DFT results

Crystal  Symmetry  Theory  Result
AgCdI3  R-3  HSE06  net moment 0.00 μB per atom
Al2CuNi  P4/mmm  r²SCAN  volume 12.2 Å³ per atom
AlBr4K  I4_1/a  HSE06  calculated band gap 5.26 eV
Ba2FN  I4_1/amd  r²SCAN  volume 23.2 Å³ per atom
GaSi2P  R3m  r²SCAN  static permittivity 11.8
BrFPb  P-6m2  r²SCAN, static, by perturbation theory  powder-averaged static d 9.02 pm/V; largest static d for like polarisations 13.08 pm/V
As3BNb4  P-6m2  r²SCAN  density 7.57 g/cm³; states at Fermi level 0.259 per eV per atom
Sr(OH)2·H2O  Pmc2_1  r²SCAN  volume 9.3 Å³ per atom